First-principles data

| crystal | symmetry | system | theory | remark | result |
|---|---|---|---|---|---|
| monoclinic ordered Sr0.5Ca0.5Se2 | P2/c, #13 | - | PBEsol | - | average high-frequency dielectric constant 8.918; long-wavelength refractive index n_∞ averaged over polarisation directions 2.986 |
| Ca3AuN | Pm-3m | - | PET-MAD-S 1.6 (machine-learned potential) | - | E_form -0.8 eV per atom |
| trigonal SiGe4C | P3m1, #156 | at p = 4.5 GPa | HSE06 | without LO-TO splitting | highest phonon wavenumber at q = 0 (without LO–TO splitting) 683 cm⁻¹ |
| Ta3AlC2 | P63/mmc | - | SCAN | - | DOS within ~0.4 eV of E_F 0.176 states/eV per atom |
| hexagonal hafnium scandium nitride (Hf2ScN) | P63/mmc, #194 | -1.2% uniaxial deformation along [11-20] | r2SCAN | - | mean atomic volume 18 Å³/atom |
| TiW2MoSi8 | Pmmm | - | r2SCAN | - | electron-phonon coupling strength λ 0.210; electron MFP at 300 K 12.53 nm |
| tetragonal ordered BaZn0.5Cd0.5 | P4/mmm, #123 | lattice fixed to that of Ba2ZnIn | PBEsol | - | calculated E_gap 0.0 eV |
| rhombohedral intermetallic Sc2PdAl3 | R-3m, #166 | - | MACE-MPA-0 (machine-learned potential) | - | mean atomic volume 18 Å³/atom |
| tetragonal Cd2GeSe4 | I-42m, #121 | ε_biax = +2.4% in the (001) plane, all other strains zero | r2SCAN | - | lowest ω_opt(Γ) (< 0 if imaginary) 50.19 cm⁻¹; average high-frequency dielectric constant 6.023; long-wavelength refractive index n_∞ averaged over polarisation directions 2.454 |
| trigonal Sr2Zn2O2SeTe | P3m1, #156 | lattice fixed to that of Ba2Zn2O2SeTe | Hartree-Fock | - | calculated minimum direct energy gap 7.497 eV |
| rhombohedral zirconium telluride (ZrTe2) | R-3m, #166 | (0001) in-plane biaxial strain of -1% | r2SCAN+rVV10 | - | DOS within ~0.2 eV of E_F 0.240 states/eV per atom; average electron speed at the Fermi level 4.643 10⁵ m/s; E(ε) − E(0) 1.868 meV/atom; average in-plane normal stress (+ tensile, − compressive) -0.845 GPa |
| CaNbNO2 | P4mm | - | PBEsol+DMFT | - | maximum long-time d-shell magnetic moment in the paramagnetic phase 0.026 Bohr magnetons; largest unscreened (instantaneous) d-shell local moment 1.452 Bohr magnetons |
| tetragonal intermetallic La2ScAg3 | P4/mmm, #123 | - | r2SCAN+D3(BJ)+SOC | - | mean atomic volume 24 Å³/atom |
| rhombohedral yttrium indium aluminum nitride (Y2In2AlN5) | R-3m, #166 | - | PET-OMat-S (machine-learned potential) | - | E_form -0.8 eV per atom |
| monoclinic NiSiS3 | C2/m, #12 | - | EV93 | - | calculated E_gap 0.8 eV |
| TaPt | P4/nmm | -1.5% biaxial strain in the (100) plane | r2SCAN | without LO-TO splitting | highest phonon wavenumber at q = 0 (without LO–TO splitting) 185 cm⁻¹ |
| Mo3WS12 | P1 | - | HLE17 | - | electron band mass 1.01 mₑ |
| monoclinic strontium gold oxide (SrAuO2) | C2/m, #12 | - | TM | - | mean atomic volume 16 Å³/atom |
| CdMnSe2 | Pmm2 | - | r2SCAN+rVV10 | not the ground state | net magnetization 1.2 μB/atom |
| AgHfNbO5 | C2/c | - | HISS | - | electron band mass 0.52 mₑ |
| VZrS3Se | Cm | - | rVV10 | - | E_form -1.2 eV per atom |
| monoclinic copper zinc yttrium selenide (Cu2ZnY2Se5) | Cm, #8 | - | PBEsol | doubtful | direction-averaged hole mass m_h (harmonic mean) 0.940 mₑ |
| MgZrN2 | R-3m | at 5 GPa | r2SCAN | - | dilatation ΔV/V -2.472 % |
| tetragonal Fe2CrCSn | P4/mmm, #123 | - | PET-OMat-S (machine-learned potential) | without LO-TO splitting | highest phonon wavenumber at q = 0 (without LO–TO splitting) 620 cm⁻¹ |